{"compound": "Ag/Cl/Si(100)-(2×1) (single Ag adatom, one Cl per dimer atom)", "method": "r2SCAN+rVV10", "remark": "this method missed its lab check on barriers; may depend on the cell and k-mesh", "surface migration energy by the hopping mechanism, easiest direction [eV]": 0.240, "activation energy for surface diffusion by hopping, second-lowest-barrier direction [eV]": 0.665}